First-principles data

| Formula | Space group | Case | Theory | Remark | Result |
|---|---|---|---|---|---|
| NiAs-type niobium(II) sulfide | - | Cl replacing S, 1/18 substitution | PET-MAD-S 1.6 (machine-learned potential) | - | ΔE_sub 1.59 eV |
| BeZnS2 | Pmn21 | (010) surface, 21.7 Å film | DFT (r2SCAN) | - | ionization potential (IP) 6.24 eV |
| NbPt2ScSn2 | Pmn21, no. 31 | - | DFT-PBEsol | - | polycrystalline shear wave velocity 2.489 km s⁻¹; Debye temperature Θ_D from the average sound velocity 302.9 K |
| CaBiBS4 | C2/m | sheet, 2 layers | HSE06+D3 | - | electron affinity (EA) 3.54 eV |
| Fe13Sn2Ge | P4/mmm | - | DFT-PBEsol | - | net magnetization 1.72 μB per atom |
| Co3Fe2 | P3m1, no. 156 | Al replacing Fe (site 1 of 4), x_Al = 6.25% | MS-PBEl | doubtful: differences from other cells or methods may come from unequal k-meshes, smearings or other settings | total magnetization of the cell 75.65 μB |
| Ag2Au7In2 | C2/m, no. 12 | (1 1 0) slab, 6.2 Å thick layer | DFT (r2SCAN) | doubtful: the cells may differ in a second way, such as a distortion that only some of them made, so their differences needn't come from the stated change | E_surf 0.85 J m-2 |
| Al2CuNiRu2 | P4mm, no. 99 | neutral Ni-site vacancy, calculated in a cell of 24 atoms | hybrid DFT (HSE06) | - | electronic density of states near the Fermi level (within about 0.4 eV) 0.630 states/eV per atom |